Simulation summary

TASK run on interstitial H near the interface of HfO2/SiO2 on Si(110), 1.2 Å into the Si from interface 1, the upper (110) face of Si against SiO2, bonded to 1 O at charge +1, bonded to 1 Si at charge -1 (remark: one site in one model; a metastable level in HSE06; its depth differs with its charge; the same calculation in HSE06 missed its lab check) finished: transition level above valence band of Si (+1/0) = 0.71 eV, transition level above valence band of Si (0/-1) = 0.74 eV
HSE run on silicon monovacancy near the interface of Si2N2O with the (001) face of silicon, 5.0 Å into Si from interface 2, 4-fold Si-coordinated site (remark: one site in one model; one charge is only metastable; a nearby site is lower; a lower state of another sort isn't counted; the carrier is trapped on other atoms nearby; this method missed its lab check) finished: transition level above valence band of Si (-1/-2) = 1.39 eV, transition level below conduction band of Si (-1/-2) = -0.26 eV, transition level above valence band of amorphous Si2N2O (-1/-2) = 3.18 eV, transition level below conduction band of amorphous Si2N2O (-1/-2) = 1.83 eV